Task: estimate the rev-vdW-DF2 result for γ-GaSe in #160 (under uniaxial strain of +1.6% in the [1-100] direction).
Answer: strain energy Es 1.598 meV atom⁻¹ and tension-positive uniaxial stress 1.284 GPa

Task: estimate the r²SCAN result for potassium niobium oxide (K3NbO4) in #44 (remark: doubtful).
Answer: hole conductivity effective mass (directional harmonic mean) 3.693 m_0